Calculated properties

* HfZr2C3 (P3m1, #156): rev-vdW-DF2 volume 16 Å³/atom